DFT results

| compound | space group | case | functional | result | experimental value |
|---|---|---|---|---|---|
| Ti4Hf3N7 | R-3m, rhombohedral | hydrogen-on-nitrogen substitution (site 4 of 4), 4.76% H doping | r2SCAN+D3(BJ) | average DOS within approximately ±0.4 eV of the Fermi level 0.355 states/eV per atom | - |
| SiTe2 | - | antimony-on-silicon substitution in a sheet, 1 in every 8 substituted | r2SCAN | work function φ 4.93 eV | - |
| C15 Co2Ti | - | copper-on-cobalt substitution, 1 in every 16 substituted | HSE06 | substitution energy -0.13 eV | - |
| HfGeTe | - | (100)-cut slab, ca. 10 Å thick, outermost germanium exchanged for lead | HSE06 | average DOS within approximately ±0.2 eV of the Fermi level 0.231 states/eV per atom | - |
| ZnV2O4 | P3m1 | - | WC | average DOS within approximately ±0.4 eV of the Fermi level 0.581 states/eV per atom; spin polarization P close to the Fermi level 80.85 %; maximum local spin moment 1.826 Bohr magnetons | ZnV2O4 (spinel): ordered moment 0.6 μB (for V, approximate, below Néel temperature) |
| Sn6CuAu3Ni2 (11-20) surface | P-31m, trigonal | t_film = 10.7 Å | PBEsol | specific surface energy 0.95 J/m2 | - |
| Al8P3As4Sb | Pm | neutral Sb vacancy, 64-atom cell | r2SCAN | average outward movement of the atoms coordinating the defect site -0.329 Å; maximum displacement of a host atom from its unrelaxed position 0.593 Å | - |
| VRbOBr4 | C2, monoclinic | neutral hydrogen interstitial, supercell size: 28 atoms | revTPSS | total spin moment per cell 1 Bohr magnetons; maximum local spin moment 0.942 Bohr magnetons | - |
| CuAgLa2 (010) surface | Pmn21, orthorhombic | t_film = 15.0 Å | PET-MAD-S 1.6 (machine-learned potential) | specific surface energy 0.96 J/m2 | - |
| CsH (10-10) surface | P63/mmc, hexagonal | t_film = 11.2 Å | HSE06 | calculated energy gap 2.34 eV | CsH (Fm-3m): band gap 4.4 eV (at zero pressure) |
| Al3GaPt4Sr2 | C222, orthorhombic | lanthanum-on-strontium substitution, 1 in every 6 substituted | PBEsol | substitution energy -0.56 eV | - |
| Ca2Mg3Ga | R-3m | Sn substituting for Ga, 1 in 4 | r2SCAN | a 6.019 Å; lattice parameter c 14.93 Å; ⟨dNN⟩ (dopant site, 6-fold coordination) 3.100 Å; change in average atomic volume 1.268 % | - |
| Nb13Ti3 | Amm2, orthorhombic | tin-on-niobium substitution (site 3 of 7), 1 in every 26 substituted | PBEsol | substitution energy -0.81 eV | - |
| InRbCs2I4 | P2/m, monoclinic | mercury-on-indium substitution, 1 in every 4 substituted | r2SCAN+D4 | substitution energy 1.35 eV | - |
| AgAu5 | Amm2, orthorhombic | neutral boron interstitial, supercell size: 36 atoms | HSE06 | average DOS within approximately ±0.4 eV of the Fermi level 0.233 states/eV per atom | - |
| CuRu6Ta5 (001) surface | Immm, orthorhombic | t_film = 19.7 Å | r2SCAN+D3(BJ)+SOC | work function φ 4.87 eV | - |